Computed values

We ran HISS on a (0001) slab of IrZn2Ge (iridium zinc germanide) (space group P63/mmc, no. 194) (4.1-Å-thick slab) (remark: doubtful: it includes the strain energy of another functional's geometry) and found that its surface energy γ is 1.32 J m-2.